Computed values

AlGa₄InN₆ (Pmm2) by vdW-DF (remark: doubtful: it includes the strain energy of another functional's geometry) -> formation energy per atom -0.6 eV/atom
Sr₂BaS₃ (C2/c) by hybrid DFT (HSE06) -> formation energy per atom -2.3 eV/atom
MgSiCo₂ (Fm3̄m) by LAK -> formation energy per atom -0.1 eV/atom
AlFe₂Ta (P4/mmm) by TPSS (remark: doubtful: it includes the strain energy of another functional's geometry) -> formation energy per atom -0.4 eV/atom
KCd2Mg2As3 (R-3m) by DFT (r2SCAN) -> formation energy per atom -0.6 eV/atom
LaFBr₂ (P6₃/mmc) by r2SCAN+D3(BJ) -> formation energy per atom -3.2 eV/atom
InCuGaF6 (P312) by vdW-DF-cx (remark: doubtful: it includes the strain energy of another functional's geometry) -> formation energy per atom -2.0 eV/atom
GeBiSbTe₄, nanosheet by DFT (PBEsol) -> formation energy per atom -0.1 eV/atom
Cu₄Co₅Ge₂Sb (P3m1) by DFT (PBEsol) -> formation energy per atom 0.0 eV/atom
Ni₄RuPt₃ (Pmm2) by hybrid DFT (HSE06) (remark: doubtful) -> formation energy per atom -0.1 eV/atom
AlCu₂Pd (P4/mmm) by hybrid DFT (HSE06) (remark: doubtful: it includes the strain energy of another functional's geometry) -> formation energy per atom -0.5 eV/atom
Pd₄Sr₂Si₃ (I4̄m2) by PET-OMat-S (machine-learned potential) -> formation energy per atom -0.7 eV/atom
RbSbF₄ (C2) by DFT (r2SCAN) -> formation energy per atom -2.7 eV/atom
Co₃WTa (Cc) by BLYP (remark: doubtful: it includes the strain energy of another functional's geometry) -> formation energy per atom 0.0 eV/atom
ZnAg₂SiS₂Te₂ (Cm) by DFT (r2SCAN) -> formation energy per atom -0.4 eV/atom
Ni₄CoRu₃ (P4/mmm) by DFT-LDA (remark: doubtful: it includes the strain energy of another functional's geometry) -> formation energy per atom 0.2 eV/atom
PbCaCs₂Br₆ (Fm3̄m) by vdW-DF-cx (remark: doubtful: it includes the strain energy of another functional's geometry) -> formation energy per atom -2.0 eV/atom
Pt₂Si₃ (P3̄m1) by hybrid DFT (HSE06) (remark: doubtful: it includes the strain energy of another functional's geometry) -> formation energy per atom -0.4 eV/atom
CuAlSe2 (Pmn21) by SG4 -> formation energy per atom -0.5 eV/atom
Ca4Al4P4CN3 (I4mm) by SevenNet-l3i5 (machine-learned potential) -> formation energy per atom -0.5 eV/atom
Nb6AlSb (Pm-3) by hybrid DFT (HSE06) (remark: doubtful: it includes the strain energy of another functional's geometry) -> formation energy per atom -0.3 eV/atom
In₄As₃PS₄ (Cm) by DFT (r2SCAN) (remark: doubtful: it includes the strain energy of another functional's geometry) -> formation energy per atom -0.4 eV/atom
Pd4Al3Ga3 (P2/c) by DFT (PBEsol) -> formation energy per atom -0.7 eV/atom
Ti4MnMoNi2 (P4/mmm) by r2SCAN+rVV10 -> formation energy per atom -0.3 eV/atom
ThNI (P4/nmm) by rev-vdW-DF2 -> formation energy per atom -2.0 eV/atom
Pb₁₁SnAu₂Ni₆ (Pm) by DFT (PBEsol) -> formation energy per atom 0.0 eV/atom
In3Ga2P5 (P4/mmm) by DFT (r2SCAN) -> formation energy per atom 0.1 eV/atom
Ga₂ZnCuIr₄ (P4/mmm) by rMS-RPBEl -> formation energy per atom -0.2 eV/atom
MnZnSi (P4/nmm) by OFR2 (remark: not the ground state; doubtful: it includes the strain energy of another functional's geometry) -> formation energy per atom -0.1 eV/atom
Mg3RuPd2InPb2 (Amm2) by rev-vdW-DF2 (remark: doubtful: it includes the strain energy of another functional's geometry) -> formation energy per atom -0.2 eV/atom
NiMnS₂ (R3̄m) by PET-OMat-S (machine-learned potential) -> formation energy per atom -0.3 eV/atom
LiZn2GaO4 (I-42m) by DFT (r2SCAN) -> formation energy per atom -1.9 eV/atom